DFT results

Calculations on the nitrogen-on-oxygen substitutional defect in InGaZnO4 (amorphous, 270 K/ps cooling) (at an O site with original bond lengths of 1.89, 1.95 and 2.10 Å (Zn–O) and 2.17 Å (In–O)) with HISS (remark: a learned potential made the glass; not checked against measurements, and a related check on crystals missed; one site in one model) yield a transition level (+/−) below Ec of 1.37 eV and a transition level (+/−) above Ev of 1.96 eV.